crystal, symmetry, case, functional, total magnetic moment per atom [μB per atom]
LiMnInF6, P321, -, r²SCAN, 0.56
O6Sr2VZr, P4/mmm, ε_biax = +3% in the (001) plane, HSE06, 0.10